Formula & Case & Theory & Remark & Gallium-71 quadrupolar coupling C_Q [MHz] & η (EFG) \\
\hline
low-density amorphous InGaZnO4 (4.75 g/cm³) & Ga atom (bonded to 4 O at 1.78 to 1.92 Å), defect-free quenched configuration #5 & r2SCAN & such values missed their lab check; a learned potential made the glass & -21.5 & 0.46 \\